{"compound": "Li2Pd(OH)6·2H2O", "space_group": "P21/c", "method": "HSE06", "calculated band gap [eV]": 4.11}
{"compound": "triclinic Np3FrO9", "space_group": "#2", "method": "r²SCAN+U", "mean Bader basin volume (Fr) [Å³]": 40.9, "mean Bader basin volume (Np) [Å³]": 14.7, "mean Bader basin volume (O) [Å³]": 16.3}
{"compound": "Rb3Mg2I2Br5", "space_group": "I4/mmm", "method": "r²SCAN+rVV10", "calculated least direct gap [eV]": 3.82, "calculated band gap with spin-orbit coupling [eV]": 3.52}
{"compound": "tetragonal AlPd6Ge", "space_group": "#123", "method": "r²SCAN", "nearest neighbours (Pd–Al) [Å]": 2.74, "nearest neighbours (Pd–Ge) [Å]": 2.74, "nearest neighbours (Pd–Pd) [Å]": 2.74}